ZnTe (F-43m), Ge on Te's site / r2SCAN+rVV10 / Q_Bader(Ge), q = +1: -0.10 e / Q_Bader(Ge), q = -2: -0.47 e
ferroelectric LiTaO₃ (R3c), germanium atom occupying a lithium lattice site (GeLi) / r2SCAN / Q_Bader(Ge), q = +3: 2.53 e / Q_Bader(Ge), q = +1: 1.40 e
ferroelectric LiNbO₃, germanium atom occupying a lithium lattice site (GeLi) / r2SCAN / Q_Bader(Ge), q = +3: 2.54 e / Q_Bader(Ge), q = +1: 1.46 e
zinc-blende GaSb (F-43m), Ge on Ga's site / r2SCAN+rVV10 / Q_Bader(Ge), q = +1: 0.03 e / Q_Bader(Ge), q = 0: 0.05 e